Computed values

[PW91] HfSSe (#11), 2D sheet, 1 layer: CBM depth below vacuum = 5.15 eV
[HSE03] PtS2 (#164), 2D sheet, 2 layers: CBM depth below vacuum = 4.67 eV
[RPBE] alpha-quartz GeO2 (P3221), (0001) surface, 5.7 Å film: CBM depth below vacuum = 5.67 eV
[LDA] rock-salt SnTe (Fm-3m), (001) surface, 9.4 Å film: CBM depth below vacuum = 4.22 eV; vs measured: SnTe (cubic, Fm-3m): electron affinity = 4.5 eV (298 K)
[GGA-PBEsol] Bi2Se2Te, 2D sheet: CBM depth below vacuum = 4.98 eV
[GGA-PBEsol] wurtzite MgTe, (11-20) surface, 16.0 Å film: CBM depth below vacuum = 3.33 eV
[GGA-PBEsol] ordered Sn0.5Ge0.5 (#164), (10-10) surface, 3.7 Å film, hydrogen-capped: CBM depth below vacuum = 4.06 eV
[PBEsol+D3] AlGa2PAs2 (#156), (11-20) surface, 4.0 Å film: CBM depth below vacuum = 3.64 eV
[LAK] Mg3P2 (#164), (11-20) surface, 6.2 Å film: CBM depth below vacuum = 3.54 eV
[PBE0@PBE] wurtzite ZnO (#186), (10-10) surface, 5.7 Å film: CBM depth below vacuum = 4.11 eV; vs measured: electron affinity = 4.6 eV (single crystal, (10-10) face, sputtered and annealed, extrapolated to time zero after annealing, ARUPS)
[PBE0@PBE] AlCaLiF6 (#149), (11-20) surface, 7.5 Å film: CBM depth below vacuum = 1.49 eV
[LDA] HInO2 (#31), (100) surface, 6.5 Å film: CBM depth below vacuum = 5.15 eV
[HSE06] HfSnS3 (#62), (010) surface, 3.7 Å film: CBM depth below vacuum = 3.83 eV
[PBE+D3(BJ)] HfTiS4 (P2/m), sheet, 1 layer: CBM depth below vacuum = 5.64 eV
[LDA] Ta2O5, thin film exposing the (010) face, about 13 Å thick: CBM depth below vacuum = 5.09 eV
[PBE+D3(BJ)] BiSbSeTe2 (P21/m), sheet, 1 layer: CBM depth below vacuum = 4.33 eV
[GGA-PBE] InCuS2 (#156), (11-20) surface, 5.9 Å film: CBM depth below vacuum = 4.58 eV; vs measured: InCuS2 (chalcopyrite, I-42d): electron affinity = 4.04 eV
[GGA-PBE] SnBaO2 (#14), (010) surface, 16.4 Å film: CBM depth below vacuum = 1.09 eV
[r²SCAN] ordered Sc0.5Al0.5N, thin film exposing the (11-20) face, about 9 Å thick ({110} on the underlying cubic axes): CBM depth below vacuum = 2.56 eV
[LDA] ThSiO4 (I41/amd), (110) surface, 10.1 Å film: CBM depth below vacuum = 3.19 eV
[GGA-PBE] zinc-blende SiGe (F-43m), (110) surface, 4.0 Å film, hydrogen-capped: CBM depth below vacuum = 2.88 eV
[PBEsol+D3(BJ)] Al3As2Sb (#44), (100) surface, 6.2 Å film: CBM depth below vacuum = 5.01 eV
[PBE+D3(BJ)] rutile SnO2 (P42/mnm), (001) surface, 8.1 Å film: CBM depth below vacuum = 6.07 eV; vs measured: SnO2 (P42/mnm): electron affinity = 4.8 eV
[GGA-PBEsol] GeAsSe, neutral Ge vacancy (site 1 of 2) in a sheet, 24-atom cell: CBM depth below vacuum = 4.29 eV
[GGA-PBE] ordered Hg0.5Zn0.5Te (#160), (11-20) surface, 4.4 Å film: CBM depth below vacuum = 3.30 eV
[vdW-DF2] In2O3 (#12), (001) surface, 19.8 Å film: CBM depth below vacuum = 6.06 eV; vs measured: In2O3 (Ia-3): electron affinity = 4.5 eV
[GGA-PBE] ordered InP0.6As0.4 (#119), (100) surface, 8.4 Å film: CBM depth below vacuum = 3.97 eV
[r²SCAN] ordered Cd0.5Zn0.5Se (#160), (11-20) surface, 4.1 Å film: CBM depth below vacuum = 3.52 eV
[SCAN] AlInS3 (#148), (10-10) surface, 7.3 Å film: CBM depth below vacuum = 4.87 eV
[HSEsol] 4H-SnS2 (P63mc), sheet, 2 layers: CBM depth below vacuum = 5.14 eV; vs measured: SnS2 (P-3m1): electron affinity = 4.16 eV (single crystal, 300 K, slight surface contamination, possible band bending, XPS and IPES)
[HSE06@PBE] MgHgSe2 (P3m1), (11-20) surface, 4.3 Å film: CBM depth below vacuum = 3.45 eV
[HSE06@PBE] HfZrO4 (Pc), (010) surface, 10.1 Å film: CBM depth below vacuum = 3.02 eV